Calculated properties

1. OH-covered a-SiO2 with 4.1 OH nm⁻², reaction O-H* + O-VCl3* → (O)2VCl2* + HCl (later ligand exchange; following O-H* + VCl4 → O-VCl3* + HCl; the grafted V is bonded to one O and one OH of the surface), periodic surface cell, 1.45 nm²: HSE06-D3(BJ)//r2SCAN+rVV10 with a CCSD(T) cluster correction (remark: r2SCAN+rVV10 missed its lab check on barriers; one patch of a glass that a learned potential made) activation barrier 0.94 eV, reverse barrier (from the adsorbed products) 0.63 eV
2. Cd-substituted wurtzite ZnO (8.33% cation-site substitution), (0001) film, +2% biaxial strain, Zn44Cd4O48 SQS cell, homogeneous polarization switching via the h-BN-like structure: PBEsol (remark: the same calculation in r2SCAN+rVV10 missed its lab check; real films switch at far lower fields) intrinsic coercive field from the path's steepest slope (forward) 18.8 MV/cm, intrinsic coercive field from the path's steepest slope (backward) 18.8 MV/cm
3. Si32P4O74 model of phosphosilicate glass with one phosphorus atom per eight silicon atoms, reaction P-O + CH3OH → P-OCH3 + H-O of one molecule with one P-O bond, at the TS of one bond taken as typical, 1.56 Å long, attacked P 4-fold coordinated by O, leaving O attached to 1 P and 1 Si at 124° from the bond: r2SCAN+rVV10 (remark: the glass is a bond-switching model; the highest of 2 saddles; the H passes by way of another atom; a higher saddle may lie on the way) Bader charge of the attacked P 3.74 e, Bader charge of the leaving O -1.58 e, Bader charge of the molecule's O -1.28 e, Bader charge of the transferred H 0.65 e
4. adsorbate-free buckled-dimer Si(100)-p(2×2) surface, one impact of a neutral 50 eV Xe atom, θ_i = 0° from the normal, aim point 0.1 Å off the topmost Si, impact parameter b = 0.10 Å (top Si) and 1.82 Å (Si, 1.4 Å deep), T_slab = 0 K: PBEsol on r2SCAN geometries (remark: not checked against measurements; the slab is thin for this impact; not converged with the k-mesh; one trajectory, not a mean) lasting energy change (of the relaxed slab holding the Xe and whatever left it, at rest, over the untouched slab and the free projectile) 12.21 eV
5. indium gallium zinc oxide (R3m, no. 160), P atom occupying an O lattice site, Wyckoff 3a site with 3 Ga neighbours, mean distance 1.91 Å, chemical potentials set to the elemental phases: r2SCAN with HSE06 band edges (remark: a lower state may be missing; an unsure finite-size correction; not checked against measurements) formation energy with Fermi level in mid gap 2.19 eV, most stable charge with Fermi level in mid gap 5 e
6. neutral Si–N hydrolysis of Si(NH2)2(OH)-NHSiH3 (Si3N4 cluster model) in water, pure water, 2 explicit water molecules added, via the associative pathway: r2SCAN-D4/SMD//B3LYP-D4 (remark: this method missed its lab check; the change with temperature is unreliable; ωB97M-V's Si-N barriers are far below those from measured etch rates) log10 of the Eyring rate per bond in s⁻¹ (80 °C, in pure water) 4.8, log10 of the Eyring rate per bond in s⁻¹ (160 °C, in pure water) 4.6
7. transfer of one hydrogen atom from (CH3)3CNH2* to the surface, leaving CH3C(CH2)(CH3)NH2*, on Ir(111) initially covered with 1.9 EtCp groups/nm², cell cross-section 1.61 nm^2: rev-vdW-DF2 (remark: this method missed its lab check on clean surfaces' barriers; any barrier to entering the layer is left out) energy of the transition state relative to the gas-phase reactant -0.41 eV
8. CH3OH adsorbed on Rh(111) precovered with 1.3 acac per nm², 1.57 nm² cell, acac: acetylacetonate: rev-vdW-DF2 (remark: this method missed its lab check on clean surfaces; the clean surface's cell may differ in width) change in adsorption energy from the clean surface (positive if weaker) -0.17 eV
9. gas-phase protolysis Nb((CH3)3CN)(N(CH3)2)3 + H2O2 → Nb((CH3)3CN)(N(CH3)2)2(OOH) + HN(CH3)2: transition-state theory with Eckart tunneling on PW6B95-D3(BJ)//ωB97X-D3(BJ) (remark: the same calculation in ωB97M-V missed its lab check on rates; part of the path wasn't followed, so the barrier may be higher; overstated, as the saddle lies below the reactants) log10 of the rate constant in cm³ molecule⁻¹ s⁻¹ (100 °C, high-pressure limit) -11.9, log10 of the rate constant in cm³ molecule⁻¹ s⁻¹ (200 °C, high-pressure limit) -12.5, log10 of the rate constant in cm³ molecule⁻¹ s⁻¹ (300 °C, high-pressure limit) -12.9, log10 of the rate constant in cm³ molecule⁻¹ s⁻¹ (400 °C, high-pressure limit) -13.2
10. reaction Ni(PF3)4(g) + 1/2 [Al(N(CH3)2)3]2(g) → NiAl(s) + 4 PF3(g) + 3 CH3NCH2(g) + 3/2 H2(g): optB88-vdW//rev-vdW-DF2 (remark: this method missed its lab check, putting depositions too far uphill) reaction free energy with each gas at 1 bar (200 °C) -0.01 eV
11. wurtzite GaN (P63mc), Ge on Ga's site next to interstitial N, in its lowest form at each charge: HSE06 (remark: the pair may not be bound; not checked against measurements) lowest principal value of the elastic dipole (positive if it expands the crystal) (charge +2, Fermi level at the valence band top) 12.3 eV, middle principal value of the elastic dipole (positive if it expands the crystal) (charge +2, Fermi level at the valence band top) 14.6 eV, highest principal value of the elastic dipole (positive if it expands the crystal) (charge +2, Fermi level at the valence band top) 22.1 eV
12. SiF4* → SiF3* + F* on Ru/Si-terminated RuSi(110) (CsCl-type) with 3.1 Cl per nm² already adsorbed, cell cross-section 0.97 nm^2: RPBE//rev-vdW-DF2 (remark: DFT didn't follow the whole path; it binds differently on the clean surface) energy of the transition state less that on the clean surface, both relative to the gas -0.08 eV